DFT results

crystal & symmetry & system & lab value & theory & remark & result \\
\hline
tetragonal B5N4P & I-4m2 & - & - & SevenNet-l3i5 (machine-learned potential) & doubtful: it relaxed to a cell whose proportions differ from the given one's by over 8% & B_0 361 GPa \\
rhombohedral TiVMo2O6 & R3 & +1.2% equibiaxial strain in (0001) & - & DFT-LDA & doubtful & calculated E_gap 0.00 eV \\
tetragonal TiFeNiSi2 & I-4m2 & - & - & MACE-MPA-0 (machine-learned potential) & - & G_H 80.10 GPa; Hill Young's modulus E_H 209.2 GPa; second-order elastic constant C11 244.0 GPa; second-order elastic constant C12 140.6 GPa; second-order elastic constant C13 141.9 GPa; second-order elastic constant C33 284.3 GPa \\
CdY2O4 & Cmcm & - & - & r2SCAN+D3(BJ) & - & formation energy per atom -3.04 eV/atom \\
B20 PtAl & P213 & - & - & WC & - & DOS within ~0.2 eV of E_F 0.209 states/eV per atom \\
monoclinic Sr2Ni2Ru2SiGe3 & C2 & - & - & r2SCAN meta-GGA & - & DOS within ~0.4 eV of E_F 0.390 states/eV per atom; highest zone-center phonon frequency of the computed cell 408.9 cm-1; mixing energy relative to SrNiRuGe2 and SrNiRuSi2 in the I-4m2 structure -2.624 meV/atom \\
monoclinic Ta2Nb2Pt & Cm & - & - & PET-OMat-S (machine-learned potential) & - & G_H 63.03 GPa; Hill Young's modulus E_H 170.9 GPa; highest zone-center phonon frequency of the computed cell 224.9 cm-1; mixing energy relative to Ta4Pt and Nb4Pt in the I4/m structure -1.539 meV/atom; Poisson's ratio (Voigt–Reuss–Hill average) 0.355; polycrystalline longitudinal sound velocity 4.488 km/s \\
hexagonal CaAlSbO & P63mc & - & - & DFT (PBEsol) & - & mean atomic volume 21.3 A^3/atom \\
AlSb & P42/mnm & - & AlSb (F-43m): thermal conductivity 0.6 W/(cm K) (298 K, lattice part); AlSb (zincblende, F-43m): thermal conductivity 0.56 W/(cm K) (polycrystal, 300 K, large grain) & DFT (PBEsol) & - & wavenumber of the lowest-lying optical phonon at the Brillouin zone centre (negative if imaginary) 12.04 cm-1; lattice thermal conductivity (κ_xx + κ_yy + κ_zz)/3 at 300 K 12.17 W/mK; lattice contribution to the thermal conductivity normal to the c axis at 300 K 10.78 W/mK; κ_L,c(300 K) 14.97 W/mK \\
Rb2YScS4 & P-3m1 & - & - & DFT (PBEsol) & - & second-order elastic constant C33 92.43 GPa; second-order elastic constant C44 29.06 GPa; Poisson's ratio (Voigt–Reuss–Hill average) 0.247; polycrystalline longitudinal sound velocity 4.944 km/s; aggregate shear-wave velocity V_S 2.867 km/s; Debye temperature from elastic constants 324.4 K \\
rhombohedral Pb3MgSe2Te2 & R3m & - & - & r2SCANh+SOC & - & calculated direct gap E_g,dir 0.945 eV \\
KLi2As & Pmmn & - & - & DFT (PBEsol) & - & mean atomic volume 22.8 A^3/atom \\
NbAlN2 & P3m1 & - & - & rVV10 & - & mean atomic volume 12.4 A^3/atom \\
trigonal HgCd5S3Se3 & P3m1 & - & - & PBE0 & - & calculated E_gap 1.89 eV \\
RbKBr2 & R-3m & - & - & HSE06 hybrid DFT & - & mean atomic volume 39.7 A^3/atom \\
tetragonal In3PAs2 & I-4m2 & - & - & DFT-LDA & without LO-TO splitting & highest-frequency Γ mode without LO–TO splitting 307 cm-1 \\
rhombohedral In2Al5As4Bi3 & R3m & - & - & PET-OMat-S (machine-learned potential) & - & G_H 21.07 GPa; Hill Young's modulus E_H 54.85 GPa; second-order elastic constant C11 73.30 GPa; second-order elastic constant C12 27.73 GPa; second-order elastic constant C13 32.37 GPa; second-order elastic constant C33 84.93 GPa \\
Sb2AsP9 & P1 & - & - & mTASK & - & calculated E_gap 0.00 eV \\
tetragonal GaAl5As6 & P-4m2 & - & - & r2SCAN meta-GGA & - & wavenumber of the lowest-lying optical phonon at the Brillouin zone centre (negative if imaginary) 56.47 cm-1; lattice thermal conductivity (κ_xx + κ_yy + κ_zz)/3 at 300 K 49.59 W/mK; lattice contribution to the thermal conductivity normal to the c axis at 300 K 56.19 W/mK; κ_L,c(300 K) 36.40 W/mK; orientation-averaged phonon thermal conductivity at 300 K for isotopically pure material 49.99 W/mK \\
rhombohedral ZnAl2SiO6 & R3 & - & - & HSE06 hybrid DFT & - & calculated direct gap E_g,dir 6.808 eV \\
trigonal Co2Al2Ge & P-3m1 & - & - & SevenNet-0 (machine-learned potential) & - & B_0 130 GPa \\
rhombohedral LaAsO3 & R3m & - & - & r2SCAN+D3(BJ)-ATM & doubtful & directionally averaged hole effective mass (harmonic mean) 4.584 mₑ \\
tetragonal RbCaH2F & P4/mmm & - & - & r2SCAN meta-GGA & - & wavenumber of the lowest-lying optical phonon at the Brillouin zone centre (negative if imaginary) 71.97 cm-1 \\
Sc2NbZn & P4/mmm & -2.4% biaxial strain in the (100) plane & - & r2SCAN meta-GGA & - & calculated E_gap 0.00 eV \\
orthorhombic CdSiPBi & I212121 & +2.4% [010] uniaxial strain, lateral dimensions fixed & - & HSE06 hybrid DFT & - & calculated direct gap E_g,dir 0.188 eV; strain energy E_s 4.508 meV/atom; uniaxial normal stress (compression negative) 2.322 GPa \\
NiSb2 & Pnnm & - & - & SCAN & - & DOS within ~0.2 eV of E_F 0.406 states/eV per atom \\
hexagonal Ti3Cu4Ga2 & P-62m & - & - & r2SCAN+SOC & - & DOS within ~0.2 eV of E_F 0.579 states/eV per atom \\
Ta4BN & I-4m2 & - & - & SevenNet-l3i5 (machine-learned potential) & - & formation energy per atom -0.54 eV/atom \\
orthorhombic Mo3Ag & Cmmm & - & - & DFT-LDA & - & wavenumber of the lowest-lying optical phonon at the Brillouin zone centre (negative if imaginary) 23.76 cm-1 \\
tetragonal VTi3C4 & I4/mmm & - & - & DFT (PBEsol) & - & B_0 283 GPa \\
tetragonal NaInPbO4 & I-4 & - & - & DFT-LDA & - & calculated direct gap E_g,dir 1.092 eV \\
zinc-blende GaAs & - & +4.5% [001] uniaxial strain, lateral dimensions fixed & - & r2SCAN meta-GGA & - & mean nearest-neighbour (NN) spacing 2.491 Å; minimum first-shell distance around As 2.491 Å; longest As–neighbour distance in the first coordination sphere 2.491 Å \\